First-principles data

Formula & Space group & Functional & Remark & ω_max(Γ) [cm^-1] \\
\hline
VCo3Zn2 & P4/mmm & DFT (PBEsol) & without LO-TO splitting & 298 \\